Calculations on Zr substituting for Hf at the (100) twin boundary in monoclinic HfO2 (charge 0, one solute atom per 1.10 nm²) with r2SCAN (remark: not checked against measurements) yield a segregation energy from a substitutional site in bulk HfO2 (negative if bound) (most stable site) of 0.00 eV.